{"compound": "a bilayer of GaSe-type GaInS2 (S-Ga-In-S from the bottom) on SnS2 with its upper layer shifted 5/6 of the cell's long diagonal from AbC CaaC stacking", "system": "sites lettered from the bottom, anions in capitals, strained to a common lattice, AbC AbbA is at 1/3", "method": "r2SCAN+rVV10", "remark": "not checked against measurements", "energy relative to AbC AbbA stacking [meV per unit cell]": 46.29, "interlayer gap Δz between the interfacial atomic planes [angstrom]": 3.500, "electrostatic potential difference (vacuum above minus vacuum below) [mV]": -412.0}
{"compound": "added argon atom in amorphous TiSi", "system": "highest transition state along the easiest infinite diffusion path in a single cell, Ti neighbor distances 2.28/2.30/2.79 Å", "method": "r2SCAN meta-GGA", "remark": "a learned potential made the glass", "Bader charge QB of argon [e]": -0.32, "approximate partial atomic volume of argon [Å³]": 32.9, "maximum atomic displacement in the host (occurring for Ti) [angstrom]": 1.05}
{"compound": "an As vacancy near the interface of Al2O3 on cation-terminated In0.5Ga0.5As(001)", "system": "2.0 Å into the In0.5Ga0.5As from interface 1, the upper cation-terminated (001) face of In0.5Ga0.5As against Al2O3, at a site bonded to 2 Ga + 2 In", "method": "TASK", "remark": "one site in one model; one charge is only metastable; includes a wider rearrangement of the stack; not converged with the cell's size; the same calculation in HSE06 missed its lab check", "Fermi level position above the In0.5Ga0.5As VBM where the stable charge state changes between -1 and -3 [eV]": 1.62, "Fermi level position above the In0.5Ga0.5As VBM where the stable charge state changes between -2 and -3 [eV]": 1.24}
{"compound": "hydroxylated α-cristobalite SiO2(101) (single silanols, 4.9 OH/nm²)", "system": "Zr atom (in C6H17N3Zr; bonded to 3 N and C, and to 2 O of the surface) of the adsorbed product of the step O-Zr(NMe2)3* + O → O-Zr(NMe2)2(NMeCH2)* + OH (earlier: Zr(NMe2)4 binds at O-H and loses NMe2 as HNMe2), areal coverage of 0.61 per square nanometer", "method": "r2SCAN ΔSCF on r2SCAN+rVV10 geometries", "remark": "not checked against measurements; the product may have lower forms; less sure for a transition metal in a compound", "Zr 3d5/2 XPS binding-energy shift relative to Zr bonded to 4 N in gas-phase tetrakis(dimethylamino)zirconium [eV]": 0.77, "initial-state part of the Zr 3d5/2 shift (relative to Zr bonded to 4 N in gaseous Zr(NMe2)4) [eV]": 1.31, "final-state (screening) part of the Zr 3d5/2 shift (relative to Zr bonded to 4 N in gaseous Zr(NMe2)4) [eV]": -0.54}
{"compound": "rhombohedral Bi2Te3", "space_group": "R-3m", "system": "interstitial Si", "method": "DD-RSH-CAM", "remark": "a lower state may be missing; this method missed its lab check", "minimum stable charge state [e]": 0.00}
{"compound": "silicon", "space_group": "#227", "system": "selenium on the silicon site at the undissociated screw dislocation, Burgers vector 1/2⟨110⟩, line along ⟨110⟩, core structure: glide set, reconstructed with a double period, one defect per 15.4 Å of line", "method": "dielectric-dependent r2SCAN hybrid on r2SCAN geometries", "remark": "the same calculation in r2SCAN missed its lab check; the clean core has a lower form, which was corrected for", "dislocation binding energy of the defect with charge +1, positive if attractive [eV]": 1.08}
{"compound": "RuSi", "space_group": "Pm-3m", "system": "dissolved Hf, rich limits set by the pure elements or spontaneous vacancies, ignoring other compounds", "method": "r2SCAN meta-GGA", "remark": "this method missed its lab check; may not be converged with the cell's size; this route is in doubt", "activation energy for Ru-vacancy-mediated diffusion at equilibrium under Ru-rich conditions, referenced to the most stable site [eV]": 6.10, "activation energy for Ru-vacancy-mediated diffusion at equilibrium under Si-rich conditions, referenced to the most stable site [eV]": 5.29}
{"compound": "CF adsorbate on Rh(100)", "method": "rev-vdW-DF2", "remark": "this method missed its lab check", "formation energy (gas-phase references: CH4, HF, H2) [eV]": 0.91}